Calculated properties

gaseous ZnMe(hfac), name: (hexafluoroacetylacetonato)(methyl)zinc | G0W0@ωB97X-D3(BJ)//ωB97X-D3(BJ) (remark: not checked against measurements) | binding energy of occupied level 26 (counted from the highest, with levels of like energy grouped): 24.0 eV | binding energy of occupied level 27 (counted from the highest, with levels of like energy grouped): 24.9 eV | binding energy of occupied level 28 (counted from the highest, with levels of like energy grouped): 25.9 eV | binding energy of occupied level 29 (counted from the highest, with levels of like energy grouped): 33.1 eV | binding energy of occupied level 30 (counted from the highest, with levels of like energy grouped): 38.5 eV
gaseous GaMe2(acac), name: (acetylacetonato)dimethylgallium | G0W0@ωB97X-D3(BJ)//ωB97X-D3(BJ) (remark: not checked against measurements) | binding energy of occupied level 26 (counted from the highest, with levels of like energy grouped): 31.8 eV